Simulation summary

vdW-DF2 gives adsorbed OH on bare Cu(110) (adsorbed without dissociation, 0.93/nm²) a minimum O-Cu distance between adsorbate O and surface Cu of 1.99 Å.